First-principles data

Compound; Symmetry; System; Method; Remark; Result
Sr3MgV2O9; P-3m1; Si substituting for V, 1 in 6; MS0; doubtful: it includes the strain energy of another functional's geometry; ΔE_sub 1.8 eV
orthorhombic GaIn₅P₅Sb; Pmm2; -; DFT-r2SCAN; -; "cell length a 4.194 Å; unit-cell parameter b 4.197 Å; lattice parameter c 17.85 Å"
Cu2SnTeS2; Cc; -; DFT-PBEsol; -; cell volume per atom 22 A^3/atom
ZrTiMn4; -; (10-10) film, about 12 Å thick, with Fe for the outermost Mn; DFT-r2SCAN; doubtful; theoretical VBM–CBM gap 0.0 eV
(110) monoclinic Al₅Ni₃Pt₂ surface; P2/m; 8.2 Å thick layer; DFT-r2SCAN; -; "mean NN distance 2.427 Å; slab thickness d between the centres of the outermost atoms 7.317 Å; shortest interatomic distance 2.304 Å"
trigonal Cd₃S₂Te₂Zn; P3m1; neutral cadmium vacancy (VCd) (site 3 of 3), simulation box of 32 atoms; DFT-r2SCAN; doubtful; "total spin magnetic moment of the cell 0.221 μB; maximum spin magnetic moment on a single atom 0.055 μB"
tetragonal RuZr₅; P4/mmm; -; DFT-r2SCAN; -; "cell length a 3.266 Å; lattice parameter c 11.95 Å"
Mg7Zn; P3m1; -; DFT-r2SCAN; -; "cell length a 6.238 Å; lattice parameter c 5.031 Å"
H2NiSeO5; C2/c; -; DFT-r2SCAN; -; "maximum spin magnetic moment on a single atom 1.702 μB; median energy of optical transitions 9.837 eV"
hexagonal GeTaW; P-62m; -; AM05; -; N(E) within ~0.4 eV of EF 0.407 states/eV per atom
orthorhombic Ge₄HfMn₃Zr; Fmm2; -; DFT (LDA); doubtful: it includes the strain energy of another functional's geometry; E_mix (ref. Hf₂Mn₃Ge₄ and Zr₂Mn₃Ge₄, both Fmmm) -0.096 meV atom⁻¹
cubic Zn₃Zr; Pm-3m; scandium on the zirconium site (ScZr), 1-in-8 replacement; HSEsol; -; N(E) within ~0.4 eV of EF 0.521 states/eV per atom
monoclinic AuLiP₂; Cc; neutral gold vacancy (VAu), 32-atom supercell, elemental reference states; rev-vdW-DF2; doubtful: it includes the strain energy of another functional's geometry; E_f 1.4 eV
fcc nickel; -; tungsten at a substitutional site (WNi), 1-in-27 replacement; DFT-HSE06; doubtful; "N(E) within ~0.4 eV of EF 0.398 states/eV per atom; total spin magnetic moment of the cell 17.88 μB"
(110) tetragonal Al₃NiPtRu surface; P4mm; 6.4 Å thick layer; r2SCAN+rVV10; -; work function φ 4.9 eV
cubic CoGaMn₂; F-43m; magnesium on the gallium site (MgGa), 1-in-8 replacement; DFT-r2SCAN; doubtful: the run may have ended in a false, metastable or unconverged electronic or spin state; "cell length a 5.905 Å; average bond length at the dopant site (8 nearest neighbors) 2.603 Å; lattice volume change on a per-atom basis 0.623 %"